Computed values

H interstitial near the nitrided SiO2/4H-SiC interface on the polar faces, interface 1: nitrided SiO2/4H-SiC(0001), Si face, depth into amorphous SiO2: 3.5 Å, bonded neighbors: 1 O (charge +1), 1 Si (charge -1) / TASK (remark: one site in one model; its depth differs with its charge; the same calculation in HSE06 missed its lab check) / +1/-1 trap level above the valence band edge of 4H-SiC: 1.82 eV